First-principles data

With PET-OMAD-S (machine-learned potential), we obtain for Sn9Si7 in Cmm2 a formation energy from the elements of 0.12 eV/atom.
With Tersoff (force field), we obtain for the (010) surface of SiO2 in Cc (4.4 Å film) an E_surf of 2.11 J/m^2. In the lab, SiO2 (amorphous) shows a mean surface energy of 0.26 J/m² (296 K, total surface energy (enthalpy), heat of solution).
Calculations on Ga substituting for Al in Al in Fm-3m (1 in 27) with PBE+D4 yield a N(E) within ~0.4 eV of E_F of 0.414 states/eV per atom.
Calculations on a (11-20)-oriented surface of hexagonal molybdenum phosphide in P-6m2 (9.6 Å film) with GGA-PBE (remark: doubtful: it includes the strain energy of another functional's geometry) yield an E_surf of 2.46 J/m^2.
Calculations on a neutral In-on-Al antisite (In_Al) in orthorhombic Sc2AlInN4 in Pmm2 (under -1.6% of biaxial strain in the (001) plane (on the ordered crystal's own axes), 32-atom cell) with GGA-PBEsol yield a mean outward NN displacement Δr around the defect of 0.128 Å and a max. displacement of host atoms of 0.151 Å.
With PBE+D3(BJ), we obtain for a sheet of α-titanium nitride iodide in Pmmn (1 layer) an average nearest-neighbor distance ⟨d_NN⟩ of 2.275 Å, a thickness between the outermost atoms of 5.789 Å, a unit cell dimension a of 3.506 Å and a b-axis lattice constant of 3.944 Å.
With GGA-PBE, we obtain for a (001)-oriented surface of B20 nickel monosilicide in P2_13 (11.3 Å film) an electron work function of 4.71 eV. Experiment gives NiSi (Pnma) a work function of 4.7 eV.
Calculations on FeNiTe2 in P-3m1 with GGA-PBE yield a N(E) within ~0.2 eV of E_F of 0.971 states/eV per atom and a mean Fermi speed of 2.906 10⁵ m/s.
Calculations on trigonal LiAg2 in P-3m1 with GGA-PBE yield a N(E) within ~0.2 eV of E_F of 0.290 states/eV per atom, a mean Fermi speed of 10.94 10⁵ m/s, a Voigt–Reuss–Hill shear modulus of 20.38 GPa, an aggregate Young's modulus Y (VRH) of 54.90 GPa, a C11 of 103.1 GPa and a C12 of 51.75 GPa.
Calculations on orthorhombic ZrWMo2Si4 in Pmm2 with r²SCAN yield a unit cell dimension a of 3.180 Å, a b-axis lattice constant of 7.457 Å and a lattice parameter c of 5.287 Å.
Calculations on a (100)-oriented surface of orthorhombic PtNiGe2 in Pmn2_1 (7.2 Å film) with MACE-MPA-0 (machine-learned potential) yield an E_surf of 1.14 J/m^2.
Calculations on Ga7AlSb2PAs5 in Pm with PET-MAD-S 1.6 (machine-learned potential) yield a B_0 of 62 GPa.
With GGA-PBE, we obtain for a (110)-oriented surface of tetragonal NbNO in I4_1md (7.0 Å film) an E_vac − E_CBM of 4.48 eV.
With PBEsol+U, we obtain for Rb3Mn2Cl7 in I4/mmm a highest spin magnetic moment among all atomic sites of 4.634 μ_B. Experiment gives it an ordered moment of 4.3 μB (Sr3Ti2O7 type, for Mn, along c, precipitated from solution, neutron diffraction).
With LDA, we obtain for a sheet of rhombohedral GeBi2S2Te2 in R3m (1 layer) an energy of cleavage of 0.32 J/m^2.
With GGA-PBEsol, we obtain for orthorhombic hafnium oxide in Pbca a formation energy from the elements of -3.68 eV/atom. As measured, HfO2 (phase not stated) has a formation enthalpy of -271.5 kcal/mol (298 K).